According to r2SCAN+rVV10, the reaction [C5H7O2]* + Hf(MeCp)2Me(OMe) → Me* + [C5H7O2]Hf(MeCp)2(OMe) (Hf(MeCp)2Me(OMe) = methoxo(methyl)bis(methylcyclopentadienyl)hafnium) at a full inhibitor layer of acetylacetone (enol) (bound by Hacac + NH2* → C5H7O2* + NH3; 3.4 per nm²), less one molecule per cell, on amorphous Si3N4 with 4.3 NH2 and 4.3 NH per 100 Å² of surface (simulation cell cross-section 1.16 nm²) (remark: an unconfirmed saddle; one patch of a glass that a learned potential made; the slab has a lower form) has an atoms-in-molecules (AIM) charge of the reacting Si atom at the transition state of 3.06 e, an atoms-in-molecules (AIM) charge of the reacting O atom at the transition state of -1.39 e, an atoms-in-molecules (AIM) charge of the reacting Hf atom at the transition state of 2.37 e and an atoms-in-molecules (AIM) charge of the reacting C atom at the transition state of -0.46 e.
According to r2SCAN+rVV10, the etch step (*O)2SiF2 + HBr(g) → (*O)SiBrF2 + *OH (HBr breaking the Si-O back bond; once the site has reacted with 1 HF) on (101)-oriented α-cristobalite SiO2 with 4.9 single surface silanol groups per square nanometer (supercell cross-section 1.63 nm²) (remark: charges from the smooth valence density) has a Bader effective charge of the reacting Si atom at the reaction's saddle point of 3.21 e, a Bader effective charge of the reacting O atom at the reaction's saddle point of -1.55 e, a Bader effective charge of the reacting Br atom at the reaction's saddle point of -0.59 e and a Bader effective charge of the reacting H atom at the reaction's saddle point of 0.58 e.
According to r2SCAN+rVV10, the etch step (*C)3SiH + HCl(g) → (*C)3SiCl + H2(g) (HCl replacing H) on 4H-SiC(0001) with a monolayer of H (one on each outermost Si atom) (supercell cross-section 0.98 nm²) (remark: on the hexagonally stacked one of this polytype's two terraces; charges from the smooth valence density) has a Bader effective charge of the reacting Si atom at the reaction's saddle point of 2.68 e and a Bader effective charge of the reacting Cl atom at the reaction's saddle point of -0.58 e.